Task: estimate the SevenNet-l3i5 (machine-learned potential) result for Cu2PS4 in No. 121.
Answer: Voigt–Reuss–Hill shear modulus 13.01 GPa, aggregate Young's modulus Y (VRH) 35.26 GPa, c11 48.32 GPa, c12 29.95 GPa, c13 41.22 GPa and c33 60.07 GPa

Task: estimate the SevenNet-l3i5 (machine-learned potential) result for Fe2RuCo3Ga6 in No. 12.
Answer: Voigt–Reuss–Hill shear modulus 46.87 GPa, aggregate Young's modulus Y (VRH) 128.0 GPa, highest phonon frequency at q = 0 for the cell used in the calculation 275.3 1/cm, Hill-averaged Poisson ratio 0.366, longitudinal wave speed c_L in a polycrystal 5.000 km s⁻¹ and speed of sound (shear waves, polycrystal) 2.300 km s⁻¹

Q: What does PET-OMat-S (machine-learned potential) give for Ti3Mn3IrRh2Sn3 in No. 44?
A: The Voigt–Reuss–Hill shear modulus is 93.47 GPa, the aggregate Young's modulus Y (VRH) is 240.1 GPa, the highest phonon frequency at q = 0 for the cell used in the calculation is 268.9 1/cm, the enthalpy of mixing ΔH_mix from the F-43m end members TiMnRhSn and TiMnIrSn is -0.286 meV per atom, the Hill-averaged Poisson ratio is 0.284 and the longitudinal wave speed c_L in a polycrystal is 5.632 km s⁻¹.

Task: estimate the PBEsol result for ZrSn3O8 in No. 71.
Answer: Voigt–Reuss–Hill shear modulus 88.48 GPa, aggregate Young's modulus Y (VRH) 230.5 GPa, highest phonon frequency at q = 0 for the cell used in the calculation 750.6 1/cm, enthalpy of mixing ΔH_mix from the P42/mnm end members SnO2 and ZrO2 21.20 meV per atom, Hill-averaged Poisson ratio 0.302 and longitudinal wave speed c_L in a polycrystal 6.972 km s⁻¹

Task: estimate the Stillinger-Weber (force field) result for ZnHg4Se4Te in No. 119.
Answer: Voigt–Reuss–Hill shear modulus 17.60 GPa, aggregate Young's modulus Y (VRH) 47.33 GPa, c11 74.69 GPa, c12 34.26 GPa, c13 42.18 GPa and c33 70.87 GPa

Q: What does MACE-MPA-0 (machine-learned potential) give for MgBeSbH in No. 156?
A: The Voigt–Reuss–Hill shear modulus is 20.30 GPa, the aggregate Young's modulus Y (VRH) is 54.17 GPa, the c11 is 97.18 GPa, the c12 is 59.51 GPa, the c13 is 31.21 GPa and the c33 is 70.05 GPa.

Task: estimate the PBEsol result for Zn4In3HgAl4 in No. 107.
Answer: Voigt–Reuss–Hill shear modulus 23.28 GPa, aggregate Young's modulus Y (VRH) 62.40 GPa, enthalpy of mixing ΔH_mix from the P4/nmm end members ZnInAl and ZnHgAl 0.655 meV per atom, Hill-averaged Poisson ratio 0.340, longitudinal wave speed c_L in a polycrystal 3.762 km s⁻¹ and speed of sound (shear waves, polycrystal) 1.851 km s⁻¹

Task: estimate the PET-MAD-S 1.6 (machine-learned potential) result for BaAu2PbTe4 in No. 23.
Answer: Voigt–Reuss–Hill shear modulus 8.97 GPa, aggregate Young's modulus Y (VRH) 24.15 GPa, Hill-averaged Poisson ratio 0.346, longitudinal wave speed c_L in a polycrystal 2.264 km s⁻¹, speed of sound (shear waves, polycrystal) 1.100 km s⁻¹ and Debye temperature from elastic constants 112.5 K

Q: What does PET-OMAD-S (machine-learned potential) give for TaRu2Ti in No. 225?
A: The Voigt–Reuss–Hill shear modulus is 76.67 GPa, the aggregate Young's modulus Y (VRH) is 207.1 GPa, the c11 is 316.3 GPa, the c12 is 188.9 GPa, the c44 is 86.78 GPa and the Hill-averaged Poisson ratio is 0.351.

Task: estimate the PET-OMAD-S (machine-learned potential) result for Ge4S3Te in No. 12.
Answer: Voigt–Reuss–Hill shear modulus 30.82 GPa, aggregate Young's modulus Y (VRH) 79.76 GPa, Hill-averaged Poisson ratio 0.294, longitudinal wave speed c_L in a polycrystal 4.523 km s⁻¹, speed of sound (shear waves, polycrystal) 2.443 km s⁻¹ and Debye temperature from elastic constants 295.8 K

Task: estimate the SevenNet-l3i5 (machine-learned potential) result for MgCdPb2As4 in No. 82.
Answer: Voigt–Reuss–Hill shear modulus 12.75 GPa, aggregate Young's modulus Y (VRH) 35.22 GPa, c11 60.56 GPa, c12 43.28 GPa, c13 42.70 GPa and c33 65.05 GPa

Task: estimate the MACE-MPA-0 (machine-learned potential) result for Ti3AsN2 in No. 194.
Answer: Voigt–Reuss–Hill shear modulus 112.6 GPa, aggregate Young's modulus Y (VRH) 284.6 GPa, c11 348.5 GPa, c12 131.0 GPa, c13 148.2 GPa and c33 265.3 GPa

Task: estimate the PET-OMat-S (machine-learned potential) result for Nb3VC2N2 in Pmm2.
Answer: Voigt–Reuss–Hill shear modulus 137.3 GPa, aggregate Young's modulus Y (VRH) 349.9 GPa, Hill-averaged Poisson ratio 0.274, longitudinal wave speed c_L in a polycrystal 7.767 km s⁻¹, speed of sound (shear waves, polycrystal) 4.334 km s⁻¹ and Debye temperature from elastic constants 649.2 K

Task: estimate the SevenNet-0 (machine-learned potential) result for Co5In in No. 189.
Answer: Voigt–Reuss–Hill shear modulus 40.89 GPa, aggregate Young's modulus Y (VRH) 109.5 GPa, c11 128.4 GPa, c12 74.45 GPa, c13 108.9 GPa and c33 280.7 GPa

Q: What does PET-OMat-S (machine-learned potential) give for VWCuPt in No. 47?
A: The Voigt–Reuss–Hill shear modulus is 72.74 GPa, the aggregate Young's modulus Y (VRH) is 196.6 GPa, the Hill-averaged Poisson ratio is 0.351, the longitudinal wave speed c_L in a polycrystal is 4.674 km s⁻¹, the speed of sound (shear waves, polycrystal) is 2.240 km s⁻¹ and the Debye temperature from elastic constants is 310.2 K.

Q: What does Stillinger-Weber (force field) give for Cd4SSeTe2 in No. 156?
A: The Voigt–Reuss–Hill shear modulus is 25.13 GPa, the aggregate Young's modulus Y (VRH) is 64.23 GPa, the c11 is 81.27 GPa, the c12 is 31.89 GPa, the c13 is 29.37 GPa and the c33 is 90.24 GPa.

Q: What does PET-MAD-S 1.6+D3(BJ) (machine-learned potential) give for Ba3CaTe4 in Cmmm?
A: The Voigt–Reuss–Hill shear modulus is 19.81 GPa, the aggregate Young's modulus Y (VRH) is 49.84 GPa, the Hill-averaged Poisson ratio is 0.258, the longitudinal wave speed c_L in a polycrystal is 3.490 km s⁻¹, the speed of sound (shear waves, polycrystal) is 1.994 km s⁻¹ and the Debye temperature from elastic constants is 192.7 K.

Task: estimate the MACE-MPA-0 (machine-learned potential) result for Ga3Al3N2As4 in No. 156.
Answer: Voigt–Reuss–Hill shear modulus 21.64 GPa, aggregate Young's modulus Y (VRH) 59.34 GPa, c11 91.32 GPa, c12 67.14 GPa, c13 54.60 GPa and c33 169.8 GPa

Q: What does MACE-MPA-0 (machine-learned potential) give for MgGa2HfO6 in No. 146?
A: The Voigt–Reuss–Hill shear modulus is 70.32 GPa, the aggregate Young's modulus Y (VRH) is 183.8 GPa, the c11 is 285.8 GPa, the c12 is 133.7 GPa, the c13 is 89.29 GPa and the c33 is 244.4 GPa.

Q: What does PET-OMat-S (machine-learned potential) give for SrZn2GaSi in No. 107?
A: The Voigt–Reuss–Hill shear modulus is 41.03 GPa, the aggregate Young's modulus Y (VRH) is 98.63 GPa, the c11 is 105.3 GPa, the c12 is 20.81 GPa, the c13 is 33.49 GPa and the c33 is 111.6 GPa.

Q: What does GAM give for RbBaSb in P63/mmc?
A: The Voigt–Reuss–Hill shear modulus is 10.21 GPa, the aggregate Young's modulus Y (VRH) is 25.65 GPa, the c11 is 31.14 GPa, the c12 is 15.53 GPa, the c13 is 10.20 GPa and the c33 is 25.41 GPa.

Q: What does SevenNet-l3i5 (machine-learned potential) give for La4Ga4SeS in C2/m?
A: The Voigt–Reuss–Hill shear modulus is 28.41 GPa, the aggregate Young's modulus Y (VRH) is 73.31 GPa, the Hill-averaged Poisson ratio is 0.290, the longitudinal wave speed c_L in a polycrystal is 3.978 km s⁻¹, the speed of sound (shear waves, polycrystal) is 2.163 km s⁻¹ and the Debye temperature from elastic constants is 242.9 K.

Task: estimate the MACE-MPA-0 (machine-learned potential) result for TiMo2Al in No. 216.
Answer: Voigt–Reuss–Hill shear modulus 43.65 GPa, aggregate Young's modulus Y (VRH) 121.2 GPa, c11 206.7 GPa, c12 166.6 GPa, c44 72.95 GPa and Hill-averaged Poisson ratio 0.388

Q: What does PET-OMat-S (machine-learned potential) give for FeNiF6 in No. 148?
A: The Voigt–Reuss–Hill shear modulus is 39.25 GPa, the aggregate Young's modulus Y (VRH) is 90.40 GPa, the c11 is 84.48 GPa, the c12 is -4.24 GPa, the c13 is 36.34 GPa and the c33 is 113.2 GPa.